At the HSE06 on r2SCAN geometries level, the tellurium recoil atom in Sb2Te3 (tetradymite structure, bonded to 3 Sb, 140-atom cell at 0 K, at r2SCAN+rVV10's lattice, kicked about 3° off [000-1], 121° from pointing at a bonded neighbour, on a line that passes 2.2 Å from the Sb atom 4.8 Å ahead, one trajectory after a recoil of 10.9 eV) (remark: not checked against measurements) shows a stored energy of the relaxed damage of 2.42 eV.
According to HSE06 on r2SCAN geometries, the molybdenum recoil atom in MoS2 (2H polytype, bonded to 6 S, 150-atom cell at 0 K, at r2SCAN+rVV10's lattice, kicked about 3° off the line of one of its bonds, away from that neighbour, 42° from pointing at a bonded neighbour, 47° from the c axis, on a line that passes 1.3 Å from the S atom 3.8 Å ahead, one trajectory after a recoil of 27.1 eV) (remark: not checked against measurements) has a stored energy of the relaxed damage of 9.45 eV.
According to PBEsol on r2SCAN geometries, a recoiling Se atom in WSe2 (2H polytype, bonded to 3 W, 150-atom cell at 0 K, at r2SCAN+rVV10's lattice, kicked about 3° off the line of one of its bonds, away from that neighbour, 98° from pointing at a bonded neighbour, 133° from the c axis, on a line that passes 2.3 Å from the Se atom 3.0 Å ahead, one trajectory after a recoil of 10.9 eV) (remark: not checked against measurements) has a stored energy of the relaxed damage of 6.26 eV.
According to HSE06 on r2SCAN geometries, the oxygen recoil atom in HfO2 (monoclinic baddeleyite structure, axes a < b < c, β = 99°, bonded to 3 Hf, 192-atom cell at 0 K, kicked about 3° off [001], 69° from pointing at a bonded neighbour, on a line that passes 1.0 Å from the O atom 2.6 Å ahead, one trajectory after a recoil of 24.8 eV) (remark: not checked against measurements) has a stored energy of the relaxed damage of 5.25 eV.
According to HSE06 on r2SCAN geometries, the boron recoil atom in BN [F-43m] (bonded to 4 N, 184-atom cell at 0 K, kicked along [0.34 0.92 -1], 49° from pointing at a bonded neighbour, on a line that passes 0.6 Å from the B atom 2.5 Å ahead, one trajectory after a recoil of 74 eV) (remark: not checked against measurements) has a stored energy of the relaxed damage of 14.42 eV.
At the HSE06 on r2SCAN geometries level, the arsenic recoil atom in AlAs [F-43m] (bonded to 4 Al, 144-atom cell at 0 K, kicked along [0.17 -1 0.01], 48° from pointing at a bonded neighbour, on a line that passes 1.6 Å from the Al atom 4.4 Å ahead, one trajectory after a recoil of 17.2 eV) (remark: not checked against measurements) shows a stored energy of the relaxed damage of 7.73 eV.
According to PBEsol on r2SCAN geometries, a recoiling S atom in WS2 (2H polytype, bonded to 3 W, 150-atom cell at 0 K, at r2SCAN+rVV10's lattice, kicked along [-0.11 -0.89 1 -0.55], 104° from pointing at a bonded neighbour, on a line that passes 1.1 Å from the S atom 4.7 Å ahead, one trajectory after a recoil of 15.7 eV) (remark: not checked against measurements) has a stored energy of the relaxed damage of 6.67 eV.
According to RPBE on r2SCAN geometries, a recoiling N atom in Si2N2O (sinoite structure, axes c < b < a, bonded to 3 Si, 200-atom cell at 0 K, kicked about 3° off [001], 63° from pointing at a bonded neighbour, on a line that passes 0.2 Å from the N atom 4.8 Å ahead, one trajectory after a recoil of 61.6 eV) (remark: not checked against measurements) has a stored energy of the relaxed damage of 7.28 eV.
According to PBEsol on r2SCAN geometries, the gallium recoil atom in GaN [P6_3mc] (wurtzite structure, bonded to 4 N, 192-atom cell at 0 K, kicked along [0.78 0.11 -0.89 -1], 52° from pointing at a bonded neighbour, on a line that passes 1.1 Å from the Ga atom 4.4 Å ahead, one trajectory after a recoil of 29.7 eV) (remark: not checked against measurements) has a stored energy of the relaxed damage of 10.70 eV.